formula, space group, case, theory, work function [eV]
Mo₂W₂Ta₅B₂(1 3 1) surface, "Cmmm, orthorhombic", -, r2SCAN meta-GGA, 4.4
RuTiAs(10-11) surface, "P-62m, hexagonal", -, r2SCAN+rVV10, 4.1
MoOsB4, Pmma, (111) surface, r2SCAN meta-GGA, 5.0
Zn₄Ag₂Li₃(01-12) surface, "P-3m1, trigonal", -, r2SCAN meta-GGA, 3.5
GaNi₃Te₂(0001) surface, "P6₃/mmc, hexagonal", spin-unpolarized, r2SCAN meta-GGA, 4.4
Ir₃AgO₈(3 1 0) surface, "Immm, orthorhombic", -, r2SCAN meta-GGA, 6.2
Al₆Zn₈Cu₃Ca₂(0 1 0) surface, "P-1, triclinic", -, r2SCAN meta-GGA, 3.9
CaNiN, P42/mmc, "(001) surface, no spin", r2SCAN meta-GGA, 2.0
Mo₂B(0 1 1) surface, "Fddd, orthorhombic", -, r2SCAN meta-GGA, 4.0
Ti₂HfO(1 3 0) surface, "Cmmm, orthorhombic", -, r2SCAN meta-GGA, 4.4
TcNb₃TiHf(1 1 0) surface, "P4mm, tetragonal", -, DFT (PBEsol), 4.5
ZrTi2, P6/mmm, (20-21) surface, r2SCAN meta-GGA, 3.2
CrB-type ScSi(0 1 0) surface, "Cmcm, orthorhombic", -, r2SCAN meta-GGA, 2.6
RbNb3Se3, P21/m, (001) surface, r2SCAN meta-GGA, 3.2
FeB-type HfB(2 1 1) surface, "Pnma, orthorhombic", -, r2SCAN meta-GGA, 3.6
WVSi₄N₈(1 0 0) surface, "Pmma, orthorhombic", -, r2SCAN meta-GGA, 5.5
SnFe₂Ta₂Te(1 1 2) surface, "P-4m2, tetragonal", spin-unpolarized, r2SCAN+rVV10, 4.3
NiScHo(0 1 2) surface, "Pnma, orthorhombic", spin-unpolarized, r2SCAN meta-GGA, 3.2
perovskite VMnO₃(1 2 0) surface, -, -, r2SCAN meta-GGA, 4.7
IrNb₆Li(1 1 1) surface, "Pm-3, cubic", -, r2SCAN meta-GGA, 3.5
Nb12RhGe3, Fm-3, (111) surface, r2SCAN meta-GGA, 3.8
In₅ON₄(0001) surface, "P-3m1, trigonal", -, r2SCAN meta-GGA, 4.2
In₂Cu₂Pd₅(1 0 0) surface, "Cmcm, orthorhombic", -, r2SCAN meta-GGA, 4.5
TaW2Si6, I4/mmm, (109) surface, r2SCAN meta-GGA, 4.4
Rh₂BaSb₂(1 0 3) surface, "I4/mmm, tetragonal", -, r2SCAN meta-GGA, 3.6
K₅Te(0 1 1) surface, "Pmmn, orthorhombic", -, r2SCAN meta-GGA, 2.2
Li₈Sb(01-11) surface, "P-3m1, trigonal", -, r2SCAN meta-GGA, 2.8
SrNbO3, Imma, (001) surface, r2SCAN meta-GGA, 2.8
Be₄PtCo₃(2 0 1) surface, "P4/mmm, tetragonal", -, r2SCAN meta-GGA, 5.0
Al₂Ni₄MnGe(11-20) surface, "R-3m, rhombohedral", -, r2SCAN meta-GGA, 4.7
Sc3B4O, P-6m2, (0001) surface, r2SCAN meta-GGA, 4.2
TaNiB2, C2/m, "(31-1) surface, no spin", DFT (PBEsol), 4.6